[r2SCAN ΔSCF] cubic GaSb, vacancy on the Sb sublattice, charge -1, atom: Sb with 4 Ga at 2.64 to 2.70 Å, 4.3 Å from the defect (remark: such values missed their lab check, which had only other elements; metastable, as the same atoms form a lower defect; one k-point can split like atoms by about 0.3 eV): Sb 3d BE shift vs. pristine crystal = -0.36 eV, initial-state contribution to the Sb 3d core-level shift relative to the perfect crystal = -0.30 eV, final-state term of the Sb 3d CLS (referenced to the defect-free bulk) = -0.06 eV
[r2SCAN] alpha-GaN, S-Sc pair (S_N–Sc_Ga), charge +1, C3v symmetry, atom: the defect's S, with 3 Ga and 1 Sc as neighbours: highest local vibrational mode (LVM) frequency with only this atom allowed to move = 368 cm-1, Einstein wavenumber along the intermediate principal axis (all other atoms fixed) = 366 cm-1, lowest vibrational wavenumber from the single-atom partial Hessian (all other atoms frozen) = 356 cm-1
[r2SCAN ΔSCF] amorphous oxide of In and Zn in the atomic ratio 1:5, O atom (neighbours Zn at 1.91 Å (which has 4 O), Zn at 1.98 Å (5 O), Zn at 2.05 Å (5 O), In at 2.21 Å (6 O); 3.62 Å from the defect) at an O vacancy holding two H (charge 0; as two H on metals; the missing O was bonded to 2 In and 2 Zn; nearest metals Zn at 1.9 Å, In at 2.2 Å, In at 2.5 Å, Zn at 2.7 Å and Zn at 3.6 Å) (remark: not checked against measurements; a learned potential made the glass): EB(O 1s) − ⟨EB(O 1s, defect-free film)⟩ = -0.42 eV
[HSE06 on r2SCAN geometries] Si3Ge (space group P-4m2) in which Cd replaces 6.25% of the Ge atoms (7.5×10²⁰ cm⁻³), periodically doped ordered alloy, neutral impurities, r2SCAN cell parameters from before doping, excluding SOC (remark: not checked against measurements; unreliable, as the coarse k-mesh may polarize the carriers falsely; its carriers are neither clearly free nor bound): mag. moment/dopant = 0.96 μ_B, magnetic moment of the cadmium atom = 0.09 μ_B, spin moment on the atoms adjacent to Cd = 0.19 μ_B
[HSE06 ΔSCF on r2SCAN+rVV10 geometries] hydroxylated β-Ga2O3(010) at a terminal OH coverage of 5.8 nm⁻² and a bridging OH coverage of 5.8 nm⁻², O atom (in C2H6GaO3; bonded to O and C) of the adsorbed product of the step O-GaMe2* + O3 → O-GaMe(OOOMe)* (earlier: GaMe3 binds at O-H and loses Me as CH4), adsorbate coverage of 0.73 per nm² (remark: its lab check passed, but had no case like this; the product may have lower forms; less sure, as electrons probably drifted into a level that the hole pulls down): O 1s binding energy (referenced to the vacuum level of the adsorbate-free surface, calibrated to one measured line) = 538.97 eV, ΔEB(O 1s) relative to the substrate line = 3.22 eV
[HSE06] HfO2:Y,F (P21/c monoclinic) with 3.12% cation-site Y and 1.56% anion-site F, unstressed, disorder represented by a single Hf31YO63F quasirandom cell (remark: not checked against measurements): theoretical E_gap (counting any defect levels) = 5.76 eV
[LAK on r2SCAN geometries] amorphous oxide of In and Zn in the atomic ratio 2:1, In atom (bonded to 5 O at 2.13 to 2.28 Å), melt-quench model no. 6, without defects (remark: such values missed their lab check, which had only other elements; a learned potential made the glass): ¹¹⁵In nuclear quadrupole coupling constant (C_Q) = 110 MHz
[r2SCAN] zinc-blende InP, P-Se pair (P_In–Se_P), ground-state structure at each charge state q: lowest principal value of the defect elastic dipole, q = +1, Fermi energy at the valence-band maximum (expansion positive) = -5.6 eV, P2 (principal elastic dipole components ordered P1 ≤ P2 ≤ P3, positive = expansive), q = +1, EF = E_VBM = -5.6 eV, elastic dipole tensor, max. principal value (q = +1, EF at VBM, > 0 for expansion) = 11.2 eV
[PBEsol] Be-Sn co-doped h-BN-like AlN (4.17% Be, 4.17% Sn of cation sites), constrained to be planar, unstressed, disorder represented by a single Al44Be2Sn2N48 quasirandom cell (remark: not checked against measurements): total energy difference with respect to the wurtzite phase = 213.4 meV per formula unit
[r2SCAN with HSE06 band edges] ordered In0.25Al0.75P (P-43m), Na interstitial, atomically ordered alloy, growth limit most favourable to defect formation, sodium chemical potential of -0.6 eV measured from the element (remark: a lower state may be missing; not checked against measurements): formation energy at the VBM for charge state +1 = 0.19 eV, ΔHf (EF = E_VBM + Eg/2) = 1.39 eV
[r2SCAN] amorphous mixed oxide of indium, gallium and zinc in the atomic proportions 2:1:2, O atom (bonded to 3 In and 1 Zn; to 2 In, 1 Ga and 1 Zn without the defect; 2.14 Å from the defect) at an O vacancy holding one H (charge +1; as H on metal; the missing O was bonded to 3 In and 1 Zn; nearest metals In at 1.8 Å, Zn at 2.0 Å, In at 2.2 Å, Ga at 3.5 Å and Zn at 3.7 Å) (remark: not checked against measurements; a learned potential made the glass; includes a lasting rearrangement of the glass; without the cell's charged background, about 0.2 eV higher per unit of positive charge; with the core hole its sign may differ): initial-state chemical shift of the O 1s binding energy from its mean in the defect-free film = -0.07 eV, initial-state O 1s core-level binding energy shift relative to the same atom in the defect-free structure = 0.29 eV
[r2SCAN+rVV10//rev-vdW-DF2] reaction Ru(dmbd)(CO)3* → Ru(CH3C(CH2)C(CH2)CH2)(CO)3* + H* on Ru(10-15) precovered with 11.8 H per nm², 1.69 nm² cell, dmbd: 2,3-dimethylbutadiene (remark: the same calculation in rev-vdW-DF2 missed its lab check on clean surfaces' barriers; the clean surface was searched harder than the layer; it binds differently on the clean surface): transition-state destabilization relative to the clean surface, both energies referenced to the gas (positive = less stable) = 3.35 eV
[PBEsol on HSE06 geometries] baddeleyite-type HfO2, Zr-Cu pair (Zr_Hf–Cu_i), charge +2, spin 1/2, about C1 symmetry, nucleus: O with 1 Cu at 1.90 Å and 3 Hf at 2.14 to 2.20 Å, 1.9 Å from the atom with the most spin, the higher in isotropic coupling's size of 2 such: isotropic ¹⁷O hyperfine constant A_iso = -26.3 MHz, A_dip(¹⁷O) (A∥ = A_iso + 2A_dip) = -18.8 MHz, quadrupolar coupling constant χ of oxygen-17 = -3.70 MHz, N↑ − N↓ in the atom's Voronoi cell = 0.112 electrons
[r2SCAN+rVV10] β-Si3N4(0001) with 6.0 F and 6.0 NH per nm², etch step (*N)2(*NH)SiF + HF(g) + H2O(g) → (*N)(*NH)SiF2 + *NH + H2O(g) (HF breaking the Si-N back bond (to *N), with H2O as the proton's relay), 1.50 nm² cell: outward dipole difference per cell, μ_final − μ_initial, between the surfaces after and before the step, with any gaseous product desorbed = 0.02 e Å
[harmonic transition-state theory on r2SCAN+rVV10//rev-vdW-DF2] ring-opening step cyclo[CCCHCCH(O)CH]* -> CHCCCHCCHO* on the Ir(100) surface (remark: the same calculation in rev-vdW-DF2 missed its lab check on barriers): log10 kf(200 °C) in s⁻¹ = 6.9, log10 kf(300 °C) in s⁻¹ = 8.1, log10 kf(400 °C) in s⁻¹ = 9.0, common logarithm of the rate constant of the back reaction in s⁻¹ at 300 °C = -11.2
[r2SCAN on HSE06 geometries] HfSiO4 (I41/amd), Ti on Hf's site next to a vacancy of O, charge -1, spin 1/2, about Cs symmetry, nucleus: Ti with 7 O at 2.11 to 2.27 Å, part of the defect and with the most spin (remark: not checked against measurements): nuclear quadrupole coupling constant CQ of ⁴⁷Ti = 56.1 MHz
[r2SCAN] amorphous oxide of In and Ga in the atomic ratio 1:2, O atom (of a hydroxyl; neighbours Ga at 1.93 Å (which has 4 O), In at 2.28 Å (7 O); H at 1.003 Å; 1.0 Å from the defect) at interstitial H (charge -1; as a hydroxyl; nearest metals Ga at 2.4 Å, In at 2.6 Å, Ga at 2.7 Å, Ga at 2.8 Å and Ga at 3.1 Å) (remark: not checked against measurements; a learned potential made the glass; metals trap two of the electrons, and in HSE06 such forms are almost never as stable as charge +1; includes a lasting rearrangement of the glass; without the cell's charged background, about 0.2 eV higher per unit of positive charge; with the core hole its sign may differ): initial-state chemical shift of the O 1s binding energy from its mean in the defect-free film = 0.48 eV, initial-state O 1s core-level binding energy shift relative to the same atom in the defect-free structure = 0.63 eV
[PBEsol] Ta (Im-3m), Mg randomly substituted for Ta, c = 12.0/100 per lattice site: shortest Mg–Mg distance = 2.79 Å, closest Mg···Ta contact = 2.81 Å, shortest Ta–Ta distance = 2.67 Å
[r2SCAN+rVV10] cristobalite-like GeSe2 (I-42d), Mn on Ge's site: nearest-neighbor Mn-Se distance (charge state -2) = 2.49 Å, Mn off-site displacement, q = -2 = 0.02 Å
[rev-vdW-DF2] reaction Rh(acac)(CO)2* → Rh(CO)2* + acac* on Rh(211) precovered with 1.7 acac per nm², 1.78 nm² cell, acac: acetylacetonate (remark: this method missed its lab check on clean surfaces' barriers; any barrier to entering the layer is left out): apparent activation barrier, referenced to the gas-phase reactant = -2.58 eV
[rev-vdW-DF2//r2SCAN+rVV10] α-cristobalite SiO2(101) with a surface NH2 density of 4.9 nm⁻², etch step (*O)2SiF2 + H2O(g) → (*O)SiF2(OH) + *OH (H2O breaking the Si-O back bond; once the site has reacted with 1 HF), simulation cell of 1.63 nm² (remark: r2SCAN+rVV10 missed its lab check on barriers; the surface is metastable, as it has a lower form): barrier height ΔE‡ above the adsorbed pre-reaction complex = 1.24 eV, ΔE‡ measured from the separated reactants = 0.80 eV, backward activation energy Ea,b = 0.70 eV
[PBEsol on HSE06 geometries] alpha-Al2O3 (R-3c), La on Al's site next to Y on Al's site, charge -1, spin 1/2, about C1 symmetry, nucleus: La with 9 O at 2.18 to 3.06 Å, part of the defect, 3.37 Å from the atom with the most spin (remark: hardly checked against measurements for such a metal; the isotropic part lacks core polarization): ¹³⁹La isotropic hyperfine coupling constant = 217 MHz, b(¹³⁹La) (A∥ = a_iso + 2b) = 9.05 MHz
[RPBE on r2SCAN geometries] Ti2N (P42/mnm), Hf migration by the vacancy mechanism, on Ti's site, paired with a vacancy of Ti (remark: not checked against measurements): impurity–vacancy binding energy (positive if attractive) = 0.17 eV
[r2SCAN] amorphous oxide of In and Zn in the atomic ratio 1:3, O atom (neighbours Zn at 1.95 Å (which has 4 O), Zn at 2.12 Å (4 O), In at 2.19 Å (5 O), In at 2.35 Å (6 O); 2.2 Å from the defect) at an O vacancy (charge +2; the missing O was bonded to 1 In and 4 Zn; nearest metals Zn at 2.0 Å, Zn at 2.1 Å, Zn at 2.3 Å, In at 2.4 Å and Zn at 3.0 Å) (remark: not checked against measurements; a learned potential made the glass; includes a lasting rearrangement of the glass; without the cell's charged background, about 0.2 eV higher per unit of positive charge; with the core hole its sign may differ): initial-state chemical shift of the O 1s binding energy from its mean in the defect-free film = 0.21 eV, initial-state O 1s core-level binding energy shift relative to the same atom in the defect-free structure = 0.95 eV